First-principles data

Compound  Space group  Functional  Direction-averaged hole mass m_h (harmonic mean) [m₀]
InAl3PAs3  R3m  GGA-PBE  0.268